r2SCAN on HSE06 geometries run on hexagonal gallium(III) nitride, vacancy–Mg defect pair (V_Ga–Mg_Ga), charge -1, spin 3/2, about C1 symmetry, nucleus: Mg with 4 N at 2.01 to 2.06 Å, part of the defect, 2.01 Å from the atom with the most spin (remark: the isotropic part lacks core polarization) finished: A_iso(²⁵Mg) = 1.26 MHz, anisotropic ²⁵Mg hyperfine coupling constant b (A∥ = a + 2b) = -0.13 MHz
PBEsol on HSE06 geometries run on alpha-aluminium oxide (space group R-3c, No. 167), Mg at the Al position (Mg_Al), charge 0, spin 1/2, about C1 symmetry, nucleus: Mg with 6 O at 1.90 to 2.34 Å, part of the defect, 2.34 Å from the atom with the most spin (remark: the isotropic part lacks core polarization) finished: A_iso(²⁵Mg) = 1.27 MHz, anisotropic ²⁵Mg hyperfine coupling constant b (A∥ = a + 2b) = -0.27 MHz
PBEsol on HSE06 geometries run on bixbyite indium sesquioxide, vacancy–Mg defect pair (V_In–Mg_In), charge -1, spin 1/2, on the In site with 6 O at a mean 2.18 Å and the In site with 6 O at a mean 2.19 Å, about C1 symmetry, nucleus: Mg with 5 O at 2.05 to 2.15 Å, part of the defect, 2.52 Å from the atom with the most spin (remark: the isotropic part lacks core polarization) finished: A_iso(²⁵Mg) = 0.41 MHz, anisotropic ²⁵Mg hyperfine coupling constant b (A∥ = a + 2b) = -0.18 MHz
HSE06 run on periclase (magnesia), O monovacancy (V_O), charge +1, spin 1/2, about Oh symmetry, nucleus: Mg with 6 O at 2.09 to 2.14 Å, 2.91 Å from the atom with the most spin, mean of 24 alike (remark: the isotropic part lacks core polarization) finished: A_iso(²⁵Mg) = -0.41 MHz, anisotropic ²⁵Mg hyperfine coupling constant b (A∥ = a + 2b) = -0.05 MHz
PBEsol on HSE06 geometries run on beta-trisilicon tetranitride (space group P63/m, No. 176), H–Mg defect pair (H_i–Mg_Si), charge 0, spin 1/2, about Cs symmetry, nucleus: Mg with 4 N at 1.92 to 2.07 Å and 1 H at 2.12 Å, part of the defect, 1.94 Å from the atom with the most spin (remark: the isotropic part lacks core polarization) finished: A_iso(²⁵Mg) = 2.66 MHz, anisotropic ²⁵Mg hyperfine coupling constant b (A∥ = a + 2b) = -0.14 MHz
HSE06 run on rutile titania (space group P42/mnm, No. 136), Mg at the Ti position (Mg_Ti), charge -1, spin 1/2, about Cs symmetry, nucleus: Mg with 6 O at 2.03 to 2.08 Å, part of the defect, 2.08 Å from the atom with the most spin (remark: this charge is never the stable one; the isotropic part lacks core polarization) finished: A_iso(²⁵Mg) = 2.21 MHz, anisotropic ²⁵Mg hyperfine coupling constant b (A∥ = a + 2b) = -0.27 MHz
PBEsol on HSE06 geometries run on quartz (silicon dioxide) (space group P3221, No. 154), Mg–B defect pair (Mg_Si–B_Si), charge -2, spin 1/2, about C1 symmetry, nucleus: Mg with 4 O at 1.87 to 2.00 Å, part of the defect, 2.0 Å from the atom with the most spin (remark: the isotropic part lacks core polarization) finished: A_iso(²⁵Mg) = 2.85 MHz, anisotropic ²⁵Mg hyperfine coupling constant b (A∥ = a + 2b) = -0.25 MHz
PBEsol on HSE06 geometries run on β-gallia, vacancy–Mg defect pair (V_O–Mg_Ga), charge 0, spin 1/2, on the O site with 3 Ga at a mean 1.91 Å and the Ga site with 6 O at a mean 2.00 Å, about C1 symmetry, nucleus: Mg with 5 O at 1.96 to 2.11 Å, part of the defect, 3.45 Å from the atom with the most spin (remark: this charge is never the stable one; the isotropic part lacks core polarization) finished: A_iso(²⁵Mg) = -3.93 MHz, anisotropic ²⁵Mg hyperfine coupling constant b (A∥ = a + 2b) = -0.42 MHz